{"formula": "ordered Ge0.5Si0.5O2", "sg": "#18", "case": "Bi-for-Ge substitution (BiGe), 1/4 substitution", "xc": "PBE", "remark": "doubtful", "net spin moment of the cell [μB]": 0.275, "largest spin moment on one atom [μB]": 0.064}
{"formula": "tin rhenium sulfide SnReS4", "sg": "#187", "case": "Sb-for-S substitution (SbS) (next to 3 Re), 1/16 substitution", "xc": "SevenNet-0 (machine-learned potential)", "remark": "doubtful: it includes the strain energy of another functional's geometry", "substitution energy [eV]": 0.39}
{"formula": "KH2N", "sg": "#11", "case": "neutral vacant H site (VH), relative to the pure elements, supercell of 32 atoms", "xc": "PET-OMat-S (machine-learned potential)", "formation energy [eV]": 2.49}
{"formula": "InGa2Se3", "sg": "Cm", "case": "sheet, 2 layers", "xc": "r²SCAN+D3(BJ)", "mean distance to the nearest neighbour [Å]": 2.499, "height between the outermost atoms [Å]": 13.40, "mean spacing of the layers [Å]": 8.237}
{"formula": "indium aluminum gallium nitride In3AlGa2N6", "sg": "#157", "xc": "LDA", "density [g/cm³]": 6.411, "mean distance to the nearest neighbour [Å]": 1.952, "lattice constant a [Å]": 5.723, "lattice constant c [Å]": 5.432, "mean distance from Al to its 4 nearest neighbours [Å]": 1.926, "mean distance from Ga to its 4 nearest neighbours [Å]": 1.986}
{"formula": "Ga3Sb2P", "sg": "Imm2", "xc": "PBE", "computed smallest direct gap [eV]": 0.184}
{"formula": "KO3Br", "sg": "#160", "case": "(11-20) slab, film thickness 11.8 Å", "xc": "PBEsol", "ionization potential [eV]": 6.53}
{"formula": "H2NiO2", "sg": "P-3m1", "case": "sheet, 3 layers", "xc": "PW91", "net magnetic moment [μB per atom]": 0.40}
{"formula": "BiScO2S", "sg": "#187", "case": "neutral Sc antisite on the Bi site (ScBi), 30 atoms per supercell", "xc": "r²SCAN", "mean outward shift of the defect site's first shell of neighbours [Å]": -0.128, "largest shift of a host atom [Å]": 0.169}
{"formula": "HfZrTiS6", "sg": "R3", "case": "sheet, 2 layers", "xc": "r²SCAN+D3(BJ)", "cleavage energy [J/m²]": 0.37}
{"formula": "BiSbSTe2", "sg": "#160", "case": "ultrathin sheet, 1L nanosheet", "xc": "PBE+D3(BJ)", "remark": "doubtful", "electron affinity [eV]": 3.98}
{"formula": "ordered CdSe0.6Te0.4", "sg": "#44", "case": "(1 0 0) slab, film thickness 9.0 Å", "xc": "PBEsol+D3(BJ)", "ionization potential [eV]": 5.62}
{"formula": "In4AlAs5", "sg": "Cm", "xc": "PBE", "remark": "without LO-TO splitting", "highest zone-center phonon frequency [cm⁻¹]": 324}
{"formula": "PbSiS3", "sg": "#161", "xc": "PBEsol", "formation energy [eV per atom]": -0.44}
{"formula": "B1 PbSe", "case": "(0 0 1) slab, film thickness 12.2 Å", "xc": "RPBE", "ionization potential [eV]": 4.26}
{"formula": "LuLa", "sg": "P-6m2", "case": "(11-20) surface, 10.6 Å film", "xc": "revPBE+D3(BJ)", "computed band gap [eV]": 0.00}